DFT results

r²SCAN run on K2MgGeO4 [I-4, tetragonal] finished: density ρ = 3.216 g/cc, mean NN distance = 2.027 Å, lattice parameter along the a axis = 5.666 Å, c = 7.691 Å, avg. NN distance at the Mg site (4 neighbors) = 1.947 Å
r²SCAN run on Pd3Ge [Pm-3m, cubic] finished: density ρ = 11.01 g/cc, mean NN distance = 2.754 Å, lattice parameter along the a axis = 3.895 Å, avg. NN distance at the Ge site (12 neighbors) = 2.754 Å
r²SCAN run on Rh2AgGe [P4/mmm, tetragonal] finished: density ρ = 10.99 g/cc, mean NN distance = 2.667 Å, lattice parameter along the a axis = 4.402 Å, c = 3.013 Å, avg. NN distance at the Ag site (8 neighbors) = 2.667 Å
PBEsol run on LiZnPtSn [F-43m, cubic] finished: density ρ = 10.25 g/cc, mean NN distance = 2.729 Å, lattice parameter along the a axis = 6.301 Å, avg. NN distance at the Zn site (8 neighbors) = 2.729 Å